Simulation summary

DFT-r2SCAN run on TiW2B4 [P4_2/mmc, no. 131] finished: magnetization M = 0.00 μB per atom
r2SCAN+rVV10 run on Ni2CrTh4N7 [Immm, no. 71] finished: magnetization M = 0.01 μB per atom